First-principles data

According to DFT-r2SCAN, CaSbO2I (P2_1/m) has a density of 4.79 g/cm³, a decomposition energy ΔEd (compound minus competing phases) of 14 meV atom⁻¹ and a cohesive energy Ec of 4.32 eV atom⁻¹.
At the DFT-r2SCAN level, Li2RaBaH6 (Fm-3m) shows a density of 4.76 g/cm³, a decomposition energy ΔEd (compound minus competing phases) of 3 meV atom⁻¹ and a cohesive energy Ec of 2.66 eV atom⁻¹.
At the DFT-PBEsol level, CaSiN2 (P212121) shows a density of 3.38 g/cm³.
According to DFT-r2SCAN, NbIO6 (R-3) has a density of 5.28 g/cm³, a decomposition energy ΔEd (compound minus competing phases) of 39 meV atom⁻¹ and a cohesive energy Ec of 4.42 eV atom⁻¹.
According to r2SCAN+rVV10, Ti2InN (P6_3/mmc) has a density of 6.58 g/cm³, a decomposition energy ΔEd (compound minus competing phases) of -62 meV atom⁻¹, a cohesive energy Ec of 5.58 eV atom⁻¹ and a D(EF) of 0.53 per eV per atom. As measured, it has a density of 6.54 g/cm³ (hexagonal, X-ray density).
At the r2SCAN+rVV10 level, ZnBeS2 (Pna2_1) shows a density of 3.45 g/cm³, a decomposition energy ΔEd (compound minus competing phases) of 12 meV atom⁻¹ and a cohesive energy Ec of 4.02 eV atom⁻¹.
At the r2SCAN+rVV10 level, NaScZrTe4 (R3m) shows a density of 5.43 g/cm³, a decomposition energy ΔEd (compound minus competing phases) of 68 meV atom⁻¹, a cohesive energy Ec of 4.24 eV atom⁻¹ and a D(EF) of 0.28 per eV per atom.
At the r2SCAN+rVV10 level, Ba2HgTeO6 (R-3) shows a density of 7.73 g/cm³, a decomposition energy ΔEd (compound minus competing phases) of -17 meV atom⁻¹ and a cohesive energy Ec of 4.49 eV atom⁻¹.
According to r2SCAN+rVV10, CsY2CuO4 (P-6m2) has a density of 5.45 g/cm³, a decomposition energy ΔEd (compound minus competing phases) of 67 meV atom⁻¹ and a cohesive energy Ec of 5.92 eV atom⁻¹.
At the DFT-r2SCAN level, Cs2BiF5 (P-1) shows a density of 5.41 g/cm³, a decomposition energy ΔEd (compound minus competing phases) of -3 meV atom⁻¹ and a cohesive energy Ec of 3.82 eV atom⁻¹.
At the r2SCAN+D4 level, GeSe (P-3m1) shows a density of 4.29 g/cm³ and a decomposition energy ΔEd (compound minus competing phases) of 89 meV atom⁻¹. Experiment gives GeSe (orthorhombic, Pnma) a density of 5.6 g/cm³ (298 K).
According to DFT-r2SCAN, Ca2ThZrSb2 (P-4m2) has a density of 6.07 g/cm³, a decomposition energy ΔEd (compound minus competing phases) of 102 meV atom⁻¹, a cohesive energy Ec of 4.33 eV atom⁻¹ and a D(EF) of 0.26 per eV per atom.
At the DFT-r2SCAN level, double perovskite Ba2ZnWO6 shows a density of 7.67 g/cm³, a decomposition energy ΔEd (compound minus competing phases) of -17 meV atom⁻¹ and a cohesive energy Ec of 5.76 eV atom⁻¹.
According to DFT-PBE, CsSc4Ru2Te (P4/nmm) has a density of 4.47 g/cm³, a decomposition energy ΔEd (compound minus competing phases) of 103 meV atom⁻¹, a cohesive energy Ec of 4.73 eV atom⁻¹ and a D(EF) of 0.46 per eV per atom.
According to DFT-PBE, Pa2O5 (R-3m) has a density of 9.34 g/cm³, a decomposition energy ΔEd (compound minus competing phases) of -143 meV atom⁻¹ and a cohesive energy Ec of 7.79 eV atom⁻¹. Experiment gives Pa2O5 (cubic fluorite-related, Fm-3m) a density of 11.14 g/cm³.
At the vdW-DF-cx level, NaBiGe2Cl14 (P-31c) shows a density of 2.46 g/cm³ and a decomposition energy ΔEd (compound minus competing phases) of 63 meV atom⁻¹.
According to r2SCAN+rVV10, ZnS (P4_2/mnm) has a density of 3.98 g/cm³ and a cohesive energy Ec of 3.29 eV atom⁻¹. When ZnS (hexagonal, P63mc) is measured, the density is 4.09 g/cm³. When ZnS (phase not stated) is measured, the cohesive energy is 602 kJ/mol (heats of formation).
According to r2SCAN+rVV10, KCoO2 (R-3m) has a density of 4.97 g/cm³ and a cohesive energy Ec of 4.38 eV atom⁻¹. When KCoO2 (tetragonal, P4/nmm) is measured, the density is 3.65 g/cm³ (powder, directly measured, not X-ray density).
At the r2SCAN+rVV10 level, CuThON (R3m) shows a density of 7.75 g/cm³, a decomposition energy ΔEd (compound minus competing phases) of 282 meV atom⁻¹ and a cohesive energy Ec of 6.40 eV atom⁻¹.
At the DFT-PBE level, BaLa3SnSb (P4/nmm) shows a density of 6.04 g/cm³, a cohesive energy Ec of 4.13 eV atom⁻¹ and a D(EF) of 0.93 per eV per atom.
At the DFT-r2SCAN level, Mg3AlP3 (P2_1/c) shows a density of 2.12 g/cm³, a decomposition energy ΔEd (compound minus competing phases) of 32 meV atom⁻¹ and a cohesive energy Ec of 3.47 eV atom⁻¹.
According to DFT-r2SCAN, LaTeCl (P4/nmm) has a density of 5.80 g/cm³, a decomposition energy ΔEd (compound minus competing phases) of -13 meV atom⁻¹ and a cohesive energy Ec of 4.81 eV atom⁻¹.
At the r2SCAN+rVV10 level, KCd4P3 (P4/mmm) shows a density of 4.96 g/cm³ and a cohesive energy Ec of 2.35 eV atom⁻¹.
At the DFT-r2SCAN level, Pb3Ta2Nb2O13 (Cm) shows a density of 7.67 g/cm³, a decomposition energy ΔEd (compound minus competing phases) of 11 meV atom⁻¹ and a cohesive energy Ec of 6.26 eV atom⁻¹.